{"compound": "ZnSiPSb", "space_group": "Cc", "system": "-1.5% biaxial strain in the (001) plane", "method": "TASK", "theoretical Eg (direct) [eV]": 1.649}
{"compound": "Zn6SeTe5", "space_group": "P-4m2", "method": "Stillinger-Weber (force field)", "V/N [Å3/atom]": 27}